According to HSE06, Y_{Ge} in germanium (at the measured lattice, charge 0, spin 1/2, about C3v symmetry, nucleus: Ge with 3 Ge at 2.41 to 2.61 Å and 1 Y at 2.69 Å, 3.51 Å from the atom with the most spin, mean of 3 alike) (remark: this charge is never the stable one; probably depends on the cell's size; sensitive to the k-mesh; the isotropic part lacks core polarization) has a smallest-magnitude principal value of the ⁷³Ge hyperfine tensor of -18.6 MHz, an intermediate-magnitude principal value of the ⁷³Ge hyperfine tensor of -19.1 MHz and a principal ⁷³Ge HFCC of greatest magnitude of -27.9 MHz.